DFT results

Formula; Symmetry; Method; Result
HfNbO₁₂P₃; No. 161; r2SCAN; "mean Hf Bader volume 9.8 Å^3; mean Nb Bader volume 8.9 Å^3; mean P Bader volume 2.8 Å^3; mean O Bader volume 16.7 Å^3"
Y3Zr3CuTe2; P-62m; r2SCAN; "mean Y Bader volume 17.9 Å^3; mean Zr Bader volume 23.4 Å^3; mean Cu Bader volume 24.3 Å^3; mean Te Bader volume 36.0 Å^3"
NbMn4Ru; F-43m; r2SCAN; "mean Nb Bader volume 14.2 Å^3; mean Mn Bader volume 11.9 Å^3; mean Ru Bader volume 18.3 Å^3"
Ba2PtRhO6; C2/m; r2SCAN; "mean Ba Bader volume 21.9 Å^3; mean Pt Bader volume 12.5 Å^3; mean Rh Bader volume 11.2 Å^3; mean O Bader volume 12.0 Å^3"
AgBaGaGe₂; No. 119; r2SCAN; "mean Ba Bader volume 25.9 Å^3; mean Ag Bader volume 21.7 Å^3; mean Ga Bader volume 19.8 Å^3; mean Ge Bader volume 23.5 Å^3"
Au₄Cu₂Pd₃; No. 12; r2SCAN; "mean Pd Bader volume 15.3 Å^3; mean Cu Bader volume 11.2 Å^3; mean Au Bader volume 17.5 Å^3"
Y3IrPd2; Cmmm; r2SCAN; "mean Y Bader volume 14.9 Å^3; mean Ir Bader volume 28.7 Å^3; mean Pd Bader volume 26.0 Å^3"
MgO₇P₂Sn; No. 14; r2SCAN; "mean Mg Bader volume 5.2 Å^3; mean Sn Bader volume 20.2 Å^3; mean P Bader volume 2.8 Å^3; mean O Bader volume 15.9 Å^3"